Calculated properties

| compound | space group | method | heat of formation [eV per atom] |
|---|---|---|---|
| Li3Lu | P63/mmc | r²SCAN | 0.23 |